Computed values

tetragonal In2GeTe4 in I-4; r2SCAN+rVV10 shifted to the HSE06 gap; refractive index at long wavelengths: 3.26; electronic permittivity: 10.6; refractive index at 589 nm: 3.10; birefringence at long wavelengths: 0.007; birefringence at 589 nm: 0.369; onset of direct absorption at 1 per μm: 1.68 eV
monoclinic DyPm2Li3S6 in C2/m; r2SCAN shifted to the HSE06 gap; refractive index at long wavelengths: 2.34; electronic permittivity: 5.48; refractive index at 589 nm: 2.47; birefringence at long wavelengths: 0.101; birefringence at 589 nm: 0.121; Abbe number: 14
rhombohedral SrNi2P2O8 in R-3; r2SCAN+U shifted to the HSE06 gap; refractive index at long wavelengths: 1.75; electronic permittivity: 3.05; refractive index at 589 nm: 1.76; birefringence at long wavelengths: 0.003; birefringence at 589 nm: 0.003; Abbe number: 58
monoclinic CdBi4S7 in Cm; r2SCAN+rVV10 shifted to the HSE06 gap; refractive index at long wavelengths: 3.36; electronic permittivity: 11.3; refractive index at 589 nm: 4.18; birefringence at long wavelengths: 0.336; birefringence at 589 nm: 0.717; onset of direct absorption at 1 per μm: 2.00 eV